crystal & symmetry & case & theory & remark & result \\
\hline
Al$_3$MoSc$_4$ & Fmmm, #69 & - & LDA & doubtful: the average over energy may be far from the value at the Fermi level itself, and can even change the other way & density of states within about 0.4 eV of the Fermi energy 0.681 states/eV per atom \\
SnIn$_4$Mg$_7$ & P$\bar{3}$m1, #164 & - & mBEEF & - & density of states within about 0.4 eV of the Fermi energy 0.327 states/eV per atom \\
In$_6$Pt$_4$Ba & P$\bar{6}$m2, #187 & - & HSE06 & - & density of states within about 0.4 eV of the Fermi energy 0.296 states/eV per atom \\
Ir$_2$Fe & P$\bar{3}$m1, #164 & cobalt on the iron site (CoFe), 1 in 9 & r2SCAN & - & density of states within about 0.4 eV of the Fermi energy 0.918 states/eV per atom; near-E$_F$ spin polarization -4.21 %; cell spin magnetic moment 26.2 Bohr magnetons; largest atomic spin magnetic moment 3.090 Bohr magnetons \\
Pd$_{14}$TiZr & P4/mmm, #123 & neutral vacancy on the palladium sublattice (VPd) (site 4 of 5), 32-atom cell & optB88-vdW & - & density of states within about 0.4 eV of the Fermi energy 0.939 states/eV per atom \\
Co$_5$Rh$_2$Ru$_3$ & P3m1, #156 & gallium on the cobalt site (GaCo) (site 5 of 5), 20% Ga & OFR2 & - & density of states within about 0.4 eV of the Fermi energy 1.130 states/eV per atom; near-E$_F$ spin polarization -7.25 %; cell spin magnetic moment 5.577 Bohr magnetons; largest atomic spin magnetic moment 1.804 Bohr magnetons \\
Ti4SnC2P & P-6m2 & W substituting for Ti (site 2 of 2), 1 in 16 & rev-vdW-DF2 & - & density of states within about 0.4 eV of the Fermi energy 0.387 states/eV per atom \\
Ag$_3$AsO$_4$ & P$\bar{4}$3n, #218 & manganese on the silver site (MnAg), 1 in 12 & r2SCAN+rVV10 & - & density of states within about 0.4 eV of the Fermi energy 0.051 states/eV per atom; near-E$_F$ spin polarization -0.90 %; cell spin magnetic moment 4.996 Bohr magnetons; largest atomic spin magnetic moment 4.245 Bohr magnetons \\
Cu$_3$Pt$_2$ & C2/m, #12 & zinc on the platinum site (ZnPt), 1 in 12 & HSE03 & - & density of states within about 0.4 eV of the Fermi energy 0.343 states/eV per atom \\
MnCoSb & Fm-3m & Si substituting for Sb (site 1 of 2), 1 in 8 & PBEsol & - & density of states within about 0.4 eV of the Fermi energy 0.435 states/eV per atom; near-E$_F$ spin polarization 26.02 %; cell spin magnetic moment 29.04 Bohr magnetons; largest atomic spin magnetic moment 3.427 Bohr magnetons \\
Pt$_2$Rh$_5$ & I4/mmm, #139 & - & HSE12s & - & density of states within about 0.4 eV of the Fermi energy 0.955 states/eV per atom \\
GaIn$_3$N$_2$As$_2$ & Amm2, #38 & cadmium on the gallium site (CdGa), 1 in 4 & HSE06 & - & density of states within about 0.4 eV of the Fermi energy 0.152 states/eV per atom \\
Ag$_3$GeS$_4$ & I$\bar{4}$2m, #121 & neutral helium interstitial (He$_{i}$), 32-atom cell & r2SCAN & - & density of states within about 0.4 eV of the Fermi energy 0.517 states/eV per atom \\
Al$_5$Rh$_6$Ti & Cmmm, #65 & neutral vacancy on the aluminum sublattice (VAl) (site 1 of 3), 36-atom cell & HISS & - & density of states within about 0.4 eV of the Fermi energy 0.192 states/eV per atom \\
Au$_2$YMg & P4/mmm, #123 & - & TM & - & density of states within about 0.4 eV of the Fermi energy 0.532 states/eV per atom \\
Ni$_4$PtLa$_2$Sb$_3$ & C222, #21 & - & r2SCAN+rVV10 & - & density of states within about 0.4 eV of the Fermi energy 0.703 states/eV per atom \\
AlZnPd$_4$Zr$_2$ & P$\bar{3}$m1, #164 & cobalt on the palladium site (CoPd) (next to 4 Pd, 3 Zn and 4 Zr), 1 in 16 & HSE06 & - & density of states within about 0.4 eV of the Fermi energy 0.471 states/eV per atom \\
InAg$_2$AuSc$_4$ & R$\bar{3}$m, #166 & neutral gold-on-scandium antisite (AuSc) (14-fold site), 32-atom cell & HSE06 & - & density of states within about 0.4 eV of the Fermi energy 0.480 states/eV per atom \\
NbTiHf$_2$Si$_8$ & Pm, #6 & neutral vacancy on the silicon sublattice (VSi) (site 4 of 8), 24-atom cell & r2SCAN+SOC & - & density of states within about 0.4 eV of the Fermi energy 0.285 states/eV per atom \\
CuSrO$_2$ & Cmcm, #63 & niobium on the copper site (NbCu), 1 in 8 & r2SCAN+SOC & - & density of states within about 0.4 eV of the Fermi energy 0.253 states/eV per atom \\
Ni$_4$RhSc & F$\bar{4}$3m, #216 & neutral vacancy on the rhodium sublattice (VRh), 24-atom cell & PBEsol & - & density of states within about 0.4 eV of the Fermi energy 1.453 states/eV per atom; cell spin magnetic moment 0.001 Bohr magnetons; largest atomic spin magnetic moment 0.000 Bohr magnetons \\
Fe6Co2PdNi3 & P2/m & - & HSE06 & - & density of states within about 0.4 eV of the Fermi energy 0.391 states/eV per atom; near-E$_F$ spin polarization -49.50 %; largest atomic spin magnetic moment 3.291 Bohr magnetons \\
Zr2BTe & P63/mmc & - & LDA & - & density of states within about 0.4 eV of the Fermi energy 0.456 states/eV per atom \\
ZnZr$_4$O$_2$ & P2$_1$/m, #11 & neutral vacancy on the zirconium sublattice (VZr) (3-fold site), 28-atom cell & SG4 & - & density of states within about 0.4 eV of the Fermi energy 0.488 states/eV per atom \\
TiPtAl5 & P4/mmm & - & PBEsol & - & density of states within about 0.4 eV of the Fermi energy 0.505 states/eV per atom \\
Si$_4$C$_3$Ge & Amm2, #38 & arsenic on the germanium site (AsGe), 1 in 4 & MS2 & - & density of states within about 0.4 eV of the Fermi energy 0.101 states/eV per atom \\
Ni$_2$HfB$_2$ & I4/mmm, #139 & neutral nickel-on-boron antisite (NiB), 25-atom cell & HSE06 & - & density of states within about 0.4 eV of the Fermi energy 0.399 states/eV per atom \\
Al$_3$CuRu$_2$ & P4/nmm, #129 & neutral carbon interstitial (C$_{i}$), 24-atom cell & r2SCAN+SOC & - & density of states within about 0.4 eV of the Fermi energy 0.349 states/eV per atom \\
Sn$_2$InAl$_2$PtSr$_3$ & Amm2, #38 & - & LDA & - & density of states within about 0.4 eV of the Fermi energy 0.463 states/eV per atom \\
Al$_4$PtCo$_3$ & P4/mmm, #123 & germanium on the aluminum site (GeAl), 1 in 16 & PBEsol & - & density of states within about 0.4 eV of the Fermi energy 0.486 states/eV per atom \\
CdI2-type HfTe$_2$ & - & arsenic on the tellurium site (AsTe), 1 in 18 & rev-vdW-DF2 & - & density of states within about 0.4 eV of the Fermi energy 0.231 states/eV per atom \\
Heusler AlCo$_2$Nb & Fm$\bar{3}$m, #225 & iridium on the cobalt site (IrCo), 1 in 16 & HSEsol & - & density of states within about 0.4 eV of the Fermi energy 0.161 states/eV per atom; near-E$_F$ spin polarization 73.23 %; cell spin magnetic moment 16 Bohr magnetons; largest atomic spin magnetic moment 1.455 Bohr magnetons \\